DFT results

| Crystal | Symmetry | Functional | Average plasma frequency ω_p [eV] |
|---|---|---|---|
| shandite-type Rh₃Pb₂S₂ | - | r2SCAN+rVV10, from the Fermi surface | 2.83 |
| calcium ferrite-type NaTi₂O₄ | - | r2SCAN, from the Fermi surface | 1.61 |
| SmMnSi | P4/nmm, #129 | r2SCAN+rVV10, from the Fermi surface | 2.20 |
| La2TeBr2 | R-3m | r2SCAN+rVV10, from the Fermi surface | 3.03 |